DFT results

| crystal | space group | case | functional | remark | result |
|---|---|---|---|---|---|
| CoNi<sub>3</sub>(11-20) slab | P-6m2, #187 | 6.1 Å film | r2SCAN meta-GGA | doubtful: it includes the strain energy of another functional's geometry | γ<sub>surf</sub> 2.49 J/m2 |
| HgZn<sub>4</sub>S<sub>3</sub>Se<sub>2</sub>(100) slab | Imm2, #44 | 7.9 Å film | HSE06 hybrid DFT | - | mean nearest-neighbour distance 2.356 Å; film thickness measured between the outermost atomic centers 6.484 Å; closest atom–atom distance 2.290 Å |
| SnGe<sub>2</sub>STe<sub>2</sub> | P3m1, #156 | Pb<sub>Ge</sub> (next to 3 S and 3 Te), 1 in 8 | DFT-LDA | doubtful: it includes the strain energy of another functional's geometry | energy of substitution -0.35 eV |
| ZrTaSi(100) slab | P4/nmm, #129 | 5.7 Å film | HSE06 hybrid DFT | - | theoretical band gap E<sub>g</sub> 0.00 eV |
| V<sub>9</sub>Ir(010) slab | C2/m, #12 | 4.2 Å film | DFT (PBEsol) | - | workfunction 4.72 eV |
| SnO<sub>2</sub> | - | In<sub>Sn</sub> in a sheet, 1 in 12 | DFT (PBEsol) | - | workfunction 8.27 eV |
| CuInGe<sub>2</sub>O<sub>6</sub> | R3, #146 | - | HSE06 hybrid DFT | - | density of states within about 0.4 eV of the Fermi energy 0.436 states/eV per atom |
| AuSb<sub>2</sub>S<sub>2</sub> | P2<sub>1</sub>/m, #11 | two-dimensional structure, 2 layers | HSE06 hybrid DFT | - | theoretical band gap E<sub>g</sub> 0.00 eV |
| Pd8AuZn2 | Immm | Ni substituting for Zn, 1 in 6 | PET-OMat-S (machine-learned potential) | - | energy of substitution 1.57 eV |
| La<sub>2</sub>PdO<sub>2</sub>(100) slab | I4/mmm, #139 | 3.9 Å film | HSE06 hybrid DFT | - | ionization energy 3.71 eV |
| LaTaN<sub>2</sub>O | P2<sub>1</sub>/m, #11 | - | HSE06 hybrid DFT | - | closest atom–atom distance 1.865 Å |
| Ga<sub>4</sub>AlPSb<sub>4</sub>(100) slab | Imm2, #44 | 4.2 Å film | rev-vdW-DF2 | doubtful: it includes the strain energy of another functional's geometry | γ<sub>surf</sub> 0.52 J/m2 |
| MgSc<sub>2</sub>Se | R-3m, #166 | - | DFT (PBEsol) | - | elastic modulus C<sub>13</sub> 39.22 GPa; elastic modulus C<sub>33</sub> 79.56 GPa; elastic modulus C<sub>44</sub> 41.16 GPa; polycrystalline Poisson's ratio ν (Hill average) 0.268; v<sub>L</sub> (polycrystal) 5.181 km/s; shear sound speed (polycrystalline) 2.917 km/s |
| VMo | Fd-3m | (110) surface, 8.6 Å film | HSE06 hybrid DFT | doubtful: it includes the strain energy of another functional's geometry | γ<sub>surf</sub> 3.02 J/m2 |
| YCu<sub>4</sub>Al<sub>2</sub>(101) slab | I4/mmm, #139 | 7.9 Å film | HISS | - | theoretical band gap E<sub>g</sub> 0.00 eV |
| Zr<sub>4</sub>CoNi | I422, #97 | - | r2SCAN meta-GGA | - | lattice constant a 6.384 Å; unit cell dimension c 5.370 Å; theoretical density 7.322 g/cm³; mean nearest-neighbour distance 2.714 Å; closest atom–atom distance 2.685 Å |